First-principles data

CsNaMgPb (No. 40), ε = +1.5% along [001], all other strain components zero; PBEsol; strain energy 0.611 meV atom⁻¹; applied uniaxial stress (σ > 0 for tension) 0.374 GPa
Hg4ZnSeTe4 (R3m), +1% uniaxial strain along [0001]; r2SCAN; strain energy 0.520 meV atom⁻¹; applied uniaxial stress (σ > 0 for tension) 0.568 GPa
Au9InSn2 (P-6m2), +3% biaxial strain in the (0001) plane; r2SCAN (remark: doubtful); strain energy 4.278 meV atom⁻¹
MnFe₂Ni (No. 123), (001) biaxial strain, ε∥ = +1.6%, ε⊥ = 0; MEAM (force field); strain energy 6.261 meV atom⁻¹; average in-plane stress (tensile positive) 5.103 GPa
SiP₂O₇ (silicon pyrophosphate) (No. 176), (0001) in-plane biaxial strain of -1%; MACE-MPA-0 (machine-learned potential); strain energy 1.108 meV atom⁻¹; average in-plane stress (tensile positive) -1.494 GPa
Cu₃AsSe₄ (No. 215), -1% uniaxial strain parallel to [001]; PET-OMat-S (machine-learned potential); strain energy 0.225 meV atom⁻¹; applied uniaxial stress (σ > 0 for tension) -0.323 GPa
ZrSeTe (No. 12), +1.6% uniaxial strain parallel to [010]; r2SCAN+D3(BJ); strain energy 1.792 meV atom⁻¹; applied uniaxial stress (σ > 0 for tension) 1.322 GPa
Ag₂Zn₅Al (No. 55), (010) in-plane biaxial strain of +1%; PBEsol (remark: doubtful); strain energy 0.926 meV atom⁻¹
Hf₂SnS₅Te (No. 156), (0001) in-plane biaxial strain of +4.5%; r2SCAN+D3(BJ); strain energy 42.00 meV atom⁻¹; average in-plane stress (tensile positive) 5.941 GPa
V₃Ru₂ (No. 123), (110) in-plane biaxial strain of -2%; PBEsol (remark: doubtful); strain energy 14.72 meV atom⁻¹
FeCo₄Ni₂ (No. 160), (0001) in-plane biaxial strain of -1.5%; MEAM (force field); strain energy 6.319 meV atom⁻¹; average in-plane stress (tensile positive) -6.284 GPa
NiZn₇ (No. 225), (111) in-plane biaxial strain of -2.4%; PET-OMAD-S (machine-learned potential); strain energy 7.285 meV atom⁻¹; average in-plane stress (tensile positive) -4.128 GPa